DFT results

According to r2SCAN+rVV10, KAgPdI6 (P-31c) has a net spin moment of 0.00 μB/atom.